Simulation summary

When RhP3 (Im-3) is measured, the density is 5.087 g/cm³ (x-ray). DFT (r2SCAN) predicts that skutterudite rhodium triphosphide has a density of 5.03 g/cm³, an energy above competing phases of -112 meV/atom, a cohesive energy of 4.57 eV/atom and a states at Fermi level of 0.05 per eV per atom.